First-principles data

[r2SCAN+D4] CuSiO3·H2O (R-3): elastic stiffness constant C33 = 177 GPa, elastic stiffness constant C44 = 43.8 GPa, elastic stiffness constant C66 = 42.7 GPa
[r2SCAN0] scheelite-type WPbO4 (I4_1/a): elastic stiffness constant C33 = 104 GPa, elastic stiffness constant C44 = 26.4 GPa, elastic stiffness constant C66 = 41.9 GPa